Simulation summary

At the HSE06-D3(BJ)//r2SCAN+rVV10 level, the etch step (*Ge)GeHF2 + H2O(g) → *GeH + GeHF2(OH)(g) (H2O breaking the last Ge-Ge back bond) on hydrogen-terminated germanium (111) with one Ge-H bond per top-layer atom (cell area 1.25 nm²) (remark: its k-points omit Γ, so the gap may be too wide) shows a lowest unoccupied energy level of the slab relative to vacuum after the reaction step and removal of any gaseous product of -3.05 eV.
At the HSE06-D3(BJ)//r2SCAN+rVV10 level, the reaction Ga-O-H* + Sn(NMe2)4 → Ga-O-Sn(NMe2)3* + HNMe2 (next cycle's ligand exchange; following O-H* + GaMe3 → O-GaMe2* + CH4 and then O-GaMe2* + H2O → O-GaMe(OH)* + CH4 and then O-GaMe(OH)* + H2O → O-Ga(OH)2* + CH4; the grafted Ga is bonded to one O and one OH of the surface) on α-cristobalite SiO2(101) with 4.9 single silanols per nm² (1.63 nm² cell) (remark: the starting surface has a lower form) shows a slab LUMO energy relative to vacuum after the reaction step (any gaseous product removed) of -1.77 eV.
According to r2SCAN+rVV10, a neutral N atom on Si's site in Si(001)-(2×1):H at −3.0% in-plane strain (cell area 2.22 nm²) (remark: includes a rearrangement of the surface; its k-points omit Γ, so the gap may be too wide) has a lowest unoccupied level of the slab (with N in the third atomic layer (under a dimer row), relative to vacuum) of -3.80 eV, a highest occupied level of the slab (with N in the fourth atomic layer (between the dimer rows), relative to vacuum) of -4.86 eV, a lowest unoccupied level of the slab (with N in the fourth atomic layer (between the dimer rows), relative to vacuum) of -3.96 eV and a highest occupied level of the slab (with N in the fourth atomic layer (under a dimer row), relative to vacuum) of -3.99 eV.
At the HSE06-D3(BJ)//r2SCAN+rVV10 level, the reaction H2(g) + CH3* → H* + CH4(g) (exchange with a surface group; the molecule's H atom bonds to the surface group's C atom, and the rest of the molecule stays on the surface) at a surface Ga atom on otherwise clean GaP(110) (a neighbouring P bears H, 1.25 nm² cell) (remark: its k-points omit Γ, so the gap may be too wide) shows a slab LUMO energy relative to vacuum after the reaction step (any gaseous product removed) of -3.58 eV.
At the HSE06-D3(BJ)//r2SCAN+rVV10 level, the reaction N-Zr(NH2)(NMe2)2* + NH3 → N-Zr(NH2)2(NMe2)* + HNMe2 (co-reactant's ligand exchange; following N-H* + Zr(NMe2)4 → N-Zr(NMe2)3* + HNMe2 and then N-Zr(NMe2)3* + NH3 → N-Zr(NH2)(NMe2)2* + HNMe2; the grafted Zr is bonded to one NH and one NH2 of the surface) on β-Si3N4(0001) with respective NH2 and NH surface densities of 6.0 and 6.0 nm⁻² (cell area 1.50 nm²) shows a slab LUMO energy relative to vacuum after the reaction step (any gaseous product removed) of -0.87 eV.